## zinc-blende Ge₀.₅Si₀.₅, selenium substituting for germanium (Se_Ge), ordered approximant, q = +1 defect with 1 unpaired e⁻
HSE06 results
remark: from a small supercell, whose images affect the defect strongly
on-site force constant of Se (softest direction): 5.9 eV/Å²
on-site force constant of Se (intermediate direction): 5.9 eV/Å²
on-site force constant of Se (stiffest direction): 7.4 eV/Å²

## NH₃(ads) → NH₂(ads) + H(ads) on the Ir(211) surface
RPBE//rev-vdW-DF2 results
activation barrier from the adsorbed reactant: 0.99 eV
energy of the transition state relative to the gas-phase reactant: 0.04 eV

## ZrO₂:Mn (Pca2₁, 9.38% cation-site substitution, 4.69% of O sites vacant for charge balance), no applied stress, one quasirandom Zr₂₉Mn₃O₆₁ supercell, single-domain homogeneous reversal, Pbcm-mediated, O crossing from one side of the cation planes to the other
LDA results
remark: the same calculation in r2SCAN+rVV10 missed its lab check; a more distorted form of the stress-free polar phase is lower; real films switch at far lower fields
intrinsic coercive field from the path's steepest slope (forward): 16.8 MV/cm
intrinsic coercive field from the path's steepest slope (backward): 11.2 MV/cm

## amorphous-phase Ga₂O₃, O atom (bonded to 3 Ga; 3.04 Å from the defect) at interstitial H (charge +1; as a hydroxyl; nearest metals Ga at 2.3 Å, Ga at 2.6 Å, Ga at 2.7 Å, Ga at 2.8 Å and Ga at 2.9 Å)
LAK on r2SCAN geometries results
remark: such values missed their lab check; a learned potential made the glass; includes a lasting rearrangement of the glass
quadrupole coupling C_Q of ¹⁷O: 5.55 MHz

## gas-phase reaction MoOF4 + B(OH)(OSiH3)2 → MoO(OB(OSiH3)2)F3 + HF, second reactant: a molecular model of boron's hydroxyl; surface modeled: silica
ωB97X-D3(BJ) results
activation entropy at 298 K and 1 bar (from separated reactants, singlet path): -164.8 J/(mol K)
zero-point contribution to the activation enthalpy (from separated reactants, singlet path): -7.6 kJ/mol

## gas-phase dissociation SiCl2(NMe2) → SiCl2 + NMe2
ωB97M-V//ωB97X-D3(BJ) results
remark: not checked against measurements
bond dissociation energy at 0 K: 2.11 eV

## clean RuAl(110) surface, C atom (bonded to 3 C and Ru) of intact adsorbed Ru(EtCp)2, surface coverage 1.00 nm⁻²
r2SCAN on r2SCAN+rVV10 geometries results
remark: partly dissociated, with a bond stretched by over 18%; at best metastable, as a reacted form is lower
Bader charge of C (ground state): -0.08 e
Bader charge of C (with the core hole, counting its charge): -1.21 e
adsorbate's gain of Bader electrons with the core hole (which overstates the charge transfer): 0.84

## amorphous-phase InGaZnO₄, Ga atom (bonded to 4 O; 3.85 Å from the defect) at an O vacancy (charge 0; the missing O was bonded to 3 In and 1 Zn; nearest metals In at 1.5 Å, In at 2.0 Å, In at 2.4 Å, Zn at 2.5 Å and Zn at 3.1 Å)
r²SCAN results
remark: such values missed their lab check; a learned potential made the glass
quadrupole coupling C_Q of ⁷¹Ga: -10.8 MHz
field-gradient asymmetry η: 0.69

## dissociative electron capture by TiF yielding Ti⁻ + F in the gas phase
PBE0-D3(BJ)//ωB97X-D3(BJ) results
remark: not checked against measurements
thermochemical threshold energy at 0 K: 5.67 eV

## α-cristobalite SiO₂(101) terminated by 4.9 non-geminal single silanol groups per nm², reaction O-SiMe3* + HfCl4 → O-HfCl3* + SiMe3Cl (inhibitor's displacement; following O-H* + SiMe3(NMe2) → O-SiMe3* + HNMe2; the grafted Si is bonded to one O of the surface), lateral cell area of 1.63 nm²
transition-state theory on ωB97M-V//r2SCAN+rVV10 results
remark: not checked against measurements
log10 of the rate constant of crossing the barrier in s⁻¹ (from the adsorbed state, 400 °C): -2.5

## amorphous In-Ga-Zn oxide (In:Ga:Zn = 4:2:3), In atom (bonded to 6 O at 2.10 to 2.32 Å) (the lower in coupling of 2 such), defect-free, quenched sample 5
LAK on r2SCAN geometries results
remark: such values missed their lab check, which had only other elements; a learned potential made the glass
quadrupole coupling C_Q of ¹¹⁵In: -193 MHz

## In-Ga-Zn oxide (amorphous, 1:3:6 metal atomic ratio), Ga atom (bonded to 4 O; 2.70 Å from the defect) at interstitial H (charge -1; as H on metal; nearest metals Ga at 1.6 Å, Zn at 1.9 Å, Zn at 2.6 Å, Ga at 2.7 Å and Ga at 3.1 Å)
r²SCAN results
remark: not checked against measurements; a learned potential made the glass; usually not the lowest form at this charge; without the cell's charged background, about 0.2 eV higher per unit of positive charge; with the core hole its sign may differ
initial-state Ga 1s binding-energy shift (relative to its element's mean in the defect-free film): -0.37 eV
initial-state Ga 1s binding-energy shift (relative to the same atom without the defect): -0.33 eV